We ran HSE06 on r²SCAN geometries on an H on metal at an O vacancy holding one H (charge -1; with two electrons trapped on metals) in a-InGaZnO (In:Ga:Zn = 1:2:1) (remark: such values missed their lab check, which had only other elements; a learned potential made the glass; some sites may ionize in a larger cell; some sites aren't minima in HSE06; some sites include a lasting rearrangement of the glass; most sites are probably less stable than at charge +1) and found that its size of the quadrupole coupling C_Q of ²H (mean over 28 sites) is 0.070 MHz, its size of the quadrupole coupling C_Q of ²H (lowest of 28 sites) is 0.030 MHz, its size of the quadrupole coupling C_Q of ²H (highest of 28 sites) is 0.092 MHz, its scatter (1σ) of the size of the quadrupole coupling C_Q of ²H (over 28 sites) is 0.016 MHz, its size of the quadrupole coupling C_Q of ²H (mean over the 4 sites where it's bonded to 1 Ga) is 0.078 MHz and its size of the quadrupole coupling C_Q of ²H (mean over the 5 sites where it's bonded to 2 Ga) is 0.080 MHz. When Zn-doped, O-deficient tetragonal Hf₀.₅Zr₀.₅O₂ (P42/nmc) with Zn on 3.12% of cation sites and compensating vacancies on 1.56% of O sites (εxx = εyy = +2% referred to the polar phase's (111) plane, this phase's own lowest-energy orientation, one SQS realization, Zr₁₆Hf₁₅ZnO₆₃) is calculated with r2SCAN (remark: not checked against measurements; the tetragonal cell is distorted, and is tetragonal only on average), the mean optical permittivity is 4.81. When the reaction SiH3* → SiH2* + H* (further dissociation; following SiH4 → SiH3* + H*; the grafted Si is bonded to three Cu of the surface) on clean Cu(111) (surface cell area 0.88 nm²) is calculated with r²SCAN+rVV10, the zero-point correction to the activation barrier is -0.08 eV and the zero-point correction to the reaction energy is -0.04 eV. We ran PBEsol on Mn_Al at the Σ5 (210)[001] STGB of CsCl-type RuAl (Γ = 1/1.19 atoms/nm²) (remark: not checked against measurements) and found that its Rice-Wang change in the work of separation per solute atom (negative if embrittling) (solute at its most stable site on either fracture surface) is 0.34 eV. When gaseous Cu(CNMe) (name: (methyl isocyanide)copper) is calculated with G0W0@ωB97X-D3(BJ)//ωB97X-D3(BJ) (remark: not checked against measurements), the binding energy of occupied level 1 (counted from the highest, with levels of like energy grouped) is 5.3 eV, the binding energy of occupied level 2 (counted from the highest, with levels of like energy grouped) is 8.3 eV, the binding energy of occupied level 3 (counted from the highest, with levels of like energy grouped) is 8.7 eV, the binding energy of occupied level 4 (counted from the highest, with levels of like energy grouped) is 9.0 eV, the binding energy of occupied level 5 (counted from the highest, with levels of like energy grouped) is 13.7 eV and the binding energy of occupied level 6 (counted from the highest, with levels of like energy grouped) is 14.6 eV. When interstitial O near the interface of HfO2/SiO2 on Si(001) (0.6 Å into the Si from interface 1, the upper (001) face of Si against SiO2, bonded to 2 Si at charge 0) is calculated with TASK (remark: one site in one model; shallow levels aren't counted; the defect moves or rebonds away from this site), the stable charge across the gap of Si is 0.00 e. When acidic W–O hydrolysis (cluster: WO₂(OH)-OWO₂OH, model for: WO₃, etchant: aq. H₃O⁺) (extra explicit H2O: 4, etchant: 1 mol/L, reaction type: hydrolysis) is calculated with ωB97M-V/SMD//B3LYP-D4 (remark: this method missed its lab check; the vibrations don't confirm a saddle; includes the metal's uptake of water; the metal may hold too few waters; forms with a further bridge, which can be much lower, were left out), the electronic energy of the transition state relative to the separated reactants (W-O breaks) is -70.0 kJ/mol. We ran r2SCAN on Mn on Rh's site in RhAl (Pm-3m) and found that its Bader charge of Mn is -1.53 e, its magnetic moment of Mn is 0 μB, its relaxation volume is -2.9 Å³, its shortest Mn-Al distance is 2.51 Å and its shortest Mn-Rh distance is 3.00 Å. We ran RPBE on r²SCAN geometries on K impurity in tungsten (No. 223) (remark: the same calculation in r2SCAN missed its lab check on differences between solutes) and found that its equilibrium activation energy of diffusion by vacancies, from its most stable site is 5.02 eV. When a Cl atom (in ClMoO2; bonded to Mo, and to Y of the surface) of reacted MoO2Cl2 (split into ClMoO2 (on O and Y) and Cl (on Y)) on bixbyite-phase Y₂O₃(111) after hydroxylation, with 3.1 OH/nm² in bridging positions (surface coverage 0.52 nm⁻²) is calculated with r²SCAN ΔSCF on r²SCAN+rVV10 geometries (remark: not checked against measurements; other products may be lower), the core-level Cl 2p3/2 binding-energy shift (relative to Cl bonded to Mo in gaseous MoO2Cl2) is -3.92 eV, the initial-state part of the Cl 2p3/2 shift (relative to Cl bonded to Mo in gaseous MoO2Cl2) is -2.79 eV and the final-state (screening) part of the Cl 2p3/2 shift (relative to Cl bonded to Mo in gaseous MoO2Cl2) is -1.13 eV. When an O atom (bonded to 1 In, 2 Ga and 1 Zn; 3.43 Å from the defect) at interstitial H (charge +1; as a hydroxyl; nearest metals Zn at 2.5 Å, Ga at 2.6 Å, In at 2.6 Å, In at 2.7 Å and In at 2.7 Å) in a-InGaZnO (In:Ga:Zn = 2:3:1) is calculated with HSE06 on r²SCAN geometries (remark: such values missed their lab check; a learned potential made the glass), the quadrupole coupling C_Q of ¹⁷O is 2.72 MHz. We ran rev-vdW-DF2 on Al(acac)(CH₃)₂(ads) → Al(CH₃)₂(ads) + acac(ads) on Pt(111) (acac: acetylacetonate) (remark: this method missed its lab check; a reactant or product has no intact minimum; further bonds break past the saddle) and found that its energy of the transition state relative to the gas-phase reactant is -1.04 eV. When N on O's site in monoclinic ZrO2 (P21/c) (on the O site with 3 Zr neighbours at a mean 2.09 Å, net spin 1 μB at charge +2 and 0 μB at charge +1, in a metastable form at charge +2) is calculated with r2SCAN (remark: one charge is never the lowest (negative U)), the mass-weighted displacement ΔQ between the charge states (+2/+1) is 2.03 amu^½ Å and the largest displacement of an atom between the charge states (+2/+1) is 0.17 Å. We ran binary-encounter-Bethe (BEB) theory on Hartree-Fock orbitals with an ωB97M-V threshold on gaseous CoCp(N2) (name: (cyclopentadienyl)(dinitrogen)cobalt) (remark: not checked against measurements) and found that its total electron-impact ionization cross section at 8 eV is 0.129 Å² and its total electron-impact ionization cross section at 10 eV is 0.906 Å². We ran HSE06-D3(BJ)//r²SCAN+rVV10 on the etch step (*Ge)2(*SiH)Ge• + F2(g) → (*Ge)2(*SiH)GeF + F(g) (the dangling bond taking F from F2) on dimerized Si₀.₅Ge₀.₅(100)-(2×1) with all dimer atoms singly capped by hydrogen (1.22 nm² supercell) (remark: this method missed its lab check on barriers; no saddle was found; one random arrangement of the alloy; other bonds change too; semilocal DFT tends to lower or remove radicals' barriers) and found that its overall barrier (largest rise from any state to a later one, desorption included) is 3.37 eV. When B on Ti's site in amorphous Ti35Al15N50 (mean over sites) is calculated with PBEsol on r²SCAN geometries (remark: not checked against measurements; a learned potential made the glass; some hops differ from the host atom's; only 1 site gave a value; sites were chosen for an easy hop of the host's atom), the activation energy of the vacancy hop relative to Ti's own (barrier difference less binding) is 0.81 eV. When a pair made of a zinc-on-copper substitution and a zinc-on-copper substitution in cuprite (copper(I) oxide) (global-minimum configuration found for each charge state) is calculated with HSE06 (remark: the pair may not be bound; not checked against measurements), the lowest principal value of the elastic dipole (positive if it expands the crystal) (charge +2, Fermi level at the valence band top) is 2.8 eV, the middle principal value of the elastic dipole (positive if it expands the crystal) (charge +2, Fermi level at the valence band top) is 2.8 eV and the highest principal value of the elastic dipole (positive if it expands the crystal) (charge +2, Fermi level at the valence band top) is 3.8 eV. We ran LC-ωPBE-D3(BJ)/SMD//B3LYP-D4 on W–O scission in WO₃ by NH₂OH(aq) (attacking atom: O, cluster model: WO₂(OH)-OWO₂OH) (3 added explicit waters, c(etchant) = 1 mol/L, via initial addition of the new group to the metal) (remark: this method missed its lab check; the metal has fewer neighbors than in many solids, so may react far more easily than its film; the metal may hold too few waters; ωB97M-V's barriers on metals are below measured ones; forms with a further bridge, which can be much lower, were left out) and found that its Gibbs energy barrier at 25 °C (largest rise from the reactants or any minimum reached first) is 42.1 kJ/mol and its log10 of the Eyring rate per bond in s⁻¹ (25 °C, 1 mol/L of etchant) is 5.4. When gallium diffusion via vacancies in niobium nitride Nb₄N₃ (No. 139) (Nb-substitutional, in a pair with V_Nb, rich limits at Δμi = 0 or zero vacancy formation energy, whichever is reached first, without other compounds) is calculated with r2SCAN (remark: this method missed its lab check; diffusion in real samples may be far faster), the activation energy of diffusion with equilibrium vacancies (Nb-rich) is 4.93 eV and the activation energy of diffusion with equilibrium vacancies (N-rich) is 3.30 eV. When an O atom (neighbours Ga at 1.83 Å (which has 3 O), Zn at 1.99 Å (4 O), In at 2.18 Å (6 O); 3.35 Å from the defect) at an O vacancy with one H 3.2 Å away (charge 0; as H on metal; the missing O was bonded to 2 Ga and 1 Zn; the metals nearest to the vacant site are Ga at 1.8 Å, In at 1.9 Å, Zn at 1.9 Å, Ga at 3.2 Å and Ga at 3.3 Å) in amorphous In-Ga-Zn oxide (In:Ga:Zn = 2:1:1) is calculated with r2SCAN (remark: not checked against measurements; a learned potential made the glass; this form is never the stable one in HSE06), the isotropic ¹⁷O hyperfine coupling is -40.5 MHz, the principal ¹⁷O hyperfine value (smallest in size) is -27.8 MHz, the principal ¹⁷O hyperfine value (middle in size) is -28.2 MHz and the principal ¹⁷O hyperfine value (largest in size) is -65.4 MHz. When an O atom (bonded to 2 In and 1 Zn; 3.36 Å from the defect) at interstitial H (charge -1; as H on metal; nearest metals Zn at 1.6 Å, In at 2.0 Å, Zn at 2.4 Å, Zn at 2.7 Å and Zn at 3.1 Å) in non-crystalline In-Zn oxide of metal composition In:Zn = 1:1 is calculated with LAK on r²SCAN geometries (remark: such values missed their lab check; a learned potential made the glass; usually not the lowest form at this charge; includes a lasting rearrangement of the glass), the quadrupole coupling C_Q of ¹⁷O is 5.00 MHz. When a pair made of a calcium-on-aluminum substitution and a silicon-on-aluminum substitution in α-aluminum oxide (No. 167) (charge +2, spin 1, about C1 symmetry, nucleus: Al with 6 O at 1.80 to 2.20 Å, 2.2 Å from the atom with the most spin) is calculated with HSE06, the quadrupole coupling eQVzz/h of ²⁷Al is -6.82 MHz, the field-gradient asymmetry η is 0.82, the net spin on the atom (in its Voronoi cell) is -0.006 electrons, the net s spin on the atom (in its PAW sphere) is -0.003 electrons, the net p spin on the atom (in its PAW sphere) is -0.004 electrons and the net d spin on the atom (in its PAW sphere) is -0.001 electrons. We ran r2SCAN on dissolved Ni in TaN (P-62m) (rich limits set by the pure elements or spontaneous vacancies, ignoring other compounds) (remark: this method missed its lab check; may not be converged with the cell's size; this route is in doubt) and found that its equilibrium activation energy of diffusion by Ta vacancies, from its most stable site (Ta-rich) is 6.42 eV and its equilibrium activation energy of diffusion by Ta vacancies, from its most stable site (N-rich) is 3.72 eV. When a manganese-on-titanium substitution in tetragonal STO (charge -1, spin 2, about C1 symmetry, nucleus: Mn with 6 O at 1.92 to 2.10 Å, part of the defect and with the most spin) is calculated with r²SCAN on HSE06 geometries (remark: some of the distortion may be the host's own), the net spin on the atom (in its Voronoi cell) is 3.610 electrons.